crystal, symmetry, system, theory, remark, result
trigonal ScInSnF₆, P3m1, n-type carriers, r2SCAN + spin-orbit coupling, -, Seebeck coefficient S at T = 300 K and doping concentration 1e+18 cm⁻³ -502 uV/K; Seebeck coefficient S at T = 300 K and doping concentration 1e+19 cm⁻³ -308 uV/K; Seebeck coefficient S at T = 300 K and doping concentration 1e+20 cm⁻³ -148 uV/K; Seebeck coefficient S at T = 300 K and doping concentration 1e+21 cm⁻³ -86 uV/K
Na2PtC2, P-3m1, -, hybrid DFT (HSE06), -, clamped-ion dielectric permittivity ε(∞) 7.16; refractive index (RI) 2.68; optical birefringence 1.655; below-bandgap Fresnel reflectance 0.208; α_e 14.5 Å³ per formula unit
orthorhombic GeTe (germanium monotelluride), Pnma, p-type transport, r2SCAN + spin-orbit coupling, "The undoped crystal's own electrons and holes change the coefficient by 10 μV/K or more up to 10¹⁹ per cm³ at 600 K and up to 10²⁰ at 900 K, and the second set's often at heavier doping and lower temperature too. Those values, of which some even have their sign reversed, hang on the gap, and on giving electrons and holes the same relaxation time. r2SCAN usually makes a gap too narrow. HSE06 gives these bands a gap of 0.48 eV", Seebeck coefficient S at T = 300 K and doping concentration 1e+18 cm⁻³ 411 uV/K; Seebeck coefficient S at T = 300 K and doping concentration 1e+19 cm⁻³ 227 uV/K; Seebeck coefficient S at T = 300 K and doping concentration 1e+20 cm⁻³ 84 uV/K; Seebeck coefficient S at T = 300 K and doping concentration 1e+21 cm⁻³ 29 uV/K
CaAl2Si2-type BaMg₂As₂, -, n-type carriers, HSE06 + spin-orbit coupling, -, maximum PF/τ at 300 K 14 ×10¹⁰ W/(m K² s); maximum PF/τ at 600 K 39 ×10¹⁰ W/(m K² s); maximum PF/τ at 900 K 65 ×10¹⁰ W/(m K² s)
triclinic GaSe₂, P1̄, -, r2SCAN+rVV10, has imaginary modes, most imaginary phonon frequency -18 cm⁻¹; max. phonon frequency 316 cm⁻¹
monoclinic Sr₃MgCoO₆, C2/c, -, r2SCAN+U, -, mean Sr on-site force constant 137 N/m; mean Mg on-site force constant 150 N/m; mean Co on-site force constant 493 N/m; mean O on-site force constant 161 N/m
SrTa4O11, P6322, electrons, r2SCAN + spin-orbit coupling, -, Seebeck coefficient S at T = 300 K and doping concentration 1e+18 cm⁻³ -615 uV/K; Seebeck coefficient S at T = 300 K and doping concentration 1e+19 cm⁻³ -418 uV/K; Seebeck coefficient S at T = 300 K and doping concentration 1e+20 cm⁻³ -228 uV/K; Seebeck coefficient S at T = 300 K and doping concentration 1e+21 cm⁻³ -71 uV/K
orthorhombic Y₃InO₆, Cmc2₁, at 600 kelvin, DFT (r2SCAN), -, 50% thermal conductivity accumulation frequency 73 cm⁻¹; 90% thermal conductivity accumulation frequency 263 cm⁻¹